Calculated properties

HSE06 on r2SCAN geometries run on Cu interstitial in a-Ga₂O₃, defect charge +1, E_F at mid-gap, mean over cells (lowest-energy site in each) (remark: not checked against measurements; a learned potential made the glass; the glass settled further in some cells) finished: E_sol (ref. free Cu atom) = -3.69 eV
rev-vdW-DF2 on r2SCAN+rVV10 geometries run on amorphous Al2SiO5, one H2O molecule, at one cell's lowest site, centred 2.09 Å from the nearest atom of the undisturbed glass, closest contact H to O 1.47 Å (remark: not checked against measurements; a learned potential made the glass; bonds of the glass change; for the intact gas, which may also react with the glass) finished: incorporation energy E_inc (free-gas reference, negative means bound) = -0.84 eV
r2SCAN+rVV10 on r2SCAN geometries run on La interstitial in a-LaAlO₃, defect charge +3, E_F at mid-gap, mean over cells (lowest-energy site in each) (remark: not checked against measurements; a learned potential made the glass) finished: solution energy referenced to bulk La = -4.40 eV, E_sol (ref. free La atom) = -8.62 eV
r2SCAN+rVV10 on rescaled r2SCAN geometries run on Pt in Fm3̄m, Fᵢ defect, energetically preferred site, F with 4 neighboring Pt, referenced to F₂ gas (remark: not checked against measurements; run without spin, though r2SCAN would give the crystal moments) finished: energy of solution ΔE_sol (ZPE not included) = 2.34 eV, E_sol incl. r2SCAN ZPE = 2.37 eV